Calculated properties

FrMnBr3 in P63/mmc, Cl substituting for Br, 1 in 18
functional: MS0
remark: not the ground state
calculated widest gap in the density of states around E_F: 2.355 eV
calculated energy separation between the highest filled and lowest empty states: 2.355 eV

rock-salt PbSe, Gd_Pb, 1 in every 16 substituted
functional: HSE06
calculated widest gap in the density of states around E_F: 0.767 eV
calculated energy separation between the highest filled and lowest empty states: 0.000 eV
experiment: undoped PbSe (cubic, Fm-3m): band gap = 0.27 eV (300 K)

cubic double perovskite Sr2AlNbO6, Co_Al, 1 in every 4 substituted
functional: PBEsol
calculated widest gap in the density of states around E_F: 1.171 eV
calculated energy separation between the highest filled and lowest empty states: 1.171 eV

Al1 As4 In5 Sb2 in P1
functional: HISS+SOC
calculated widest gap in the density of states around E_F: 0.520 eV
calculated energy separation between the highest filled and lowest empty states: 0.520 eV

Cd3SeTe2 in P-4m2, As substituting for Te (site 2 of 3), 1 in 8
functional: PBEsol
calculated widest gap in the density of states around E_F: 0.330 eV
calculated energy separation between the highest filled and lowest empty states: 0.000 eV

Cd4 Hg2 Se5 Te1 in Cm, Te_Se[0] (site 5 of 5), 36-atom supercell
functional: HSE06
calculated widest gap in the density of states around E_F: 0.755 eV
calculated energy separation between the highest filled and lowest empty states: 0.755 eV

Hg2 S4 Se1 Zn3 in Cm, P_S (site 3 of 4), 1 in every 20 substituted
functional: HSE06
calculated widest gap in the density of states around E_F: 1.446 eV
calculated energy separation between the highest filled and lowest empty states: 0.000 eV

BiCrS3 in P-1, Sn substituting for Bi, 1 in 6
functional: HSE06
calculated widest gap in the density of states around E_F: 0.328 eV
calculated energy separation between the highest filled and lowest empty states: 0.129 eV
total magnetization of the cell: 17 Bohr magnetons
largest local magnetic moment (spin contribution): 3.100 Bohr magnetons

Au2 F8 Sn1, 2D sheet
functional: r²SCAN+rVV10
calculated widest gap in the density of states around E_F: 2.048 eV
calculated energy separation between the highest filled and lowest empty states: 2.048 eV

6H-ZnS, Ge_S (site 1 of 3), 1 in every 24 substituted
functional: HSE12s
remark: doubtful
calculated widest gap in the density of states around E_F: 1.056 eV
total magnetization of the cell: 0.500 Bohr magnetons
largest local magnetic moment (spin contribution): 0.139 Bohr magnetons
experiment: undoped ZnS (6H, P63mc): band gap = 3.84 eV

Al2 S1 Si1 in I-42d
functional: HSE06
calculated widest gap in the density of states around E_F: 1.750 eV
calculated energy separation between the highest filled and lowest empty states: 1.750 eV

vacancy-ordered double perovskite Rb2HfCl6 in Fm-3m, Ta substituting for Hf, 1 in 4
functional: mBEEF
calculated widest gap in the density of states around E_F: 3.460 eV
calculated energy separation between the highest filled and lowest empty states: 0.000 eV

Ba1 Bi1 Cu1 Te3 in P-1, Ti_Bi, 1 in every 6 substituted
functional: HSE06
calculated widest gap in the density of states around E_F: 1.394 eV
calculated energy separation between the highest filled and lowest empty states: 1.394 eV
total magnetization of the cell: 1 Bohr magnetons
largest local magnetic moment (spin contribution): 0.989 Bohr magnetons

Mg2Cd4SeTe5 in Pmm2, Li substituting for Mg (site 2 of 2), 1 in 4
functional: TASK
calculated widest gap in the density of states around E_F: 2.409 eV
calculated energy separation between the highest filled and lowest empty states: 0.000 eV

Ba4SrTe5 in Fmmm, As substituting for Te (next to 5 Ba and 1 Sr), 1 in 15
functional: HSE06
calculated widest gap in the density of states around E_F: 1.837 eV
calculated energy separation between the highest filled and lowest empty states: 0.000 eV

B1 S4 Sr1 Y1 in P21/m, S_B[0], 28-atom supercell
functional: HSE06
remark: doubtful
calculated widest gap in the density of states around E_F: 1.195 eV